Crystal, Case, Functional, Remark, Result
beta-Si3N4, "H–Ti complex (H_{i}–Ti_{Si}), charge -1, Cs symmetry, local vibrational mode: the 4th highest of 8, mostly of atoms other than the defect's H", DFT (r2SCAN), may lie within the host's longitudinal optical band, fraction of the mode's kinetic energy on an N atom 2.06 Å from the defect's H (larger fraction of 2 such atoms) 0.38; mode kinetic energy fraction on N at 2.06 Å from the defect H atom (lower value of 2 such neighbors) 0.36; greater of the fractional contributions to the mode kinetic energy from the 2 Si neighbours 1.78 Å away from the H of the defect 0.03; lower of the kinetic energy distribution (KED) fractions for the 2 silicon atoms 1.78 Å from the defect's hydrogen 0.03
GaN, "H–Al complex (H_{i}–Al_{Ga}), charge +1, Cs symmetry, local vibrational mode: the 6th highest of 6, in a phonon gap", DFT (r2SCAN), -, KE(defect Al)/KE(mode) 0.46; mode kinetic energy fraction on N at 1.01 Å from the defect's H 0.07; KE(N)/KE(mode) for N at 1.88 Å from defect Al (maximum over 3 such atoms) 0.04; fraction of the mode's kinetic energy on an N atom 1.88 Å from the defect's Al (2nd largest fraction among 3 such atoms) 0.03; proportion of the vibrational mode's kinetic energy carried by an N neighbour 1.88 Å away from the Al of the defect (3rd greatest share of 3 such neighbours) 0.03; angle of the mode eigenvector to the crystallographic c axis at the defect's aluminum atom 63 deg